HSE06 with spin-orbit coupling where it matters, over all directions gives Au2CdSiO4 (I-4) a me* of 0.55 mₑ.

r²SCAN+rVV10 predicts that RuScSr2O6 (C2/m) has a me* of 0.77 mₑ.

HSE06 with spin-orbit coupling where it matters, over all directions predicts that defect chalcopyrite zinc aluminum telluride (carriers: electrons) has a me* of 0.29 mₑ.

HSE06 with spin-orbit coupling where it matters, over all directions predicts that chernovite (yttrium orthoarsenate) has a me* of 0.48 mₑ.